First-principles data

GGA-PBEsol gives Sc at the Ba position (site 2 of 2) in 6H-BaFeO3 (1 out of 6) an electronic density of states near the Fermi level (within about 0.4 eV) of 0.334 states/eV per atom, a spin polarization P close to the Fermi level of -74.10 %, a net spin magnetic moment per cell of 19 Bohr magnetons and a maximum atom-resolved spin moment of 3.566 Bohr magnetons.

LAK gives Hf4Nb2Al3C3 (space group C2/c) an electronic density of states near the Fermi level (within about 0.4 eV) of 0.322 states/eV per atom.